Calculated properties

BaSrAu2Sb2 in P-6m2; linear response in PBEsol, with spin-orbit coupling; e-ph coupling parameter in the presence of spin-orbit interaction: 0.17
Ra2Mg in I4/mmm; linear response in PBEsol, with spin-orbit coupling; e-ph coupling parameter in the presence of spin-orbit interaction: 0.35
CsCl-type ThTe; linear response in PBEsol, with spin-orbit coupling; e-ph coupling parameter in the presence of spin-orbit interaction: 0.11